First-principles data

compound  case  theory  remark  ¹⁷O quadrupolar coupling constant C_Q [MHz]
InGaZnO4 in a low-density amorphous state at 4.75 g/cm³  O atom (bonded to 1 In, 2 Ga and 1 Zn; to 1 In and 2 Ga without the defect; 2.83 Å from the defect) at interstitial H (charge -1; as H on metal; nearest metals Ga at 1.6 Å, In at 2.9 Å, Zn at 2.9 Å, In at 3.1 Å and Zn at 3.1 Å)  LAK on r²SCAN geometries  such values missed their lab check; a learned potential made the glass; the structure isn't a minimum in HSE06; usually not the lowest form at this charge; includes a lasting rearrangement of the glass  3.32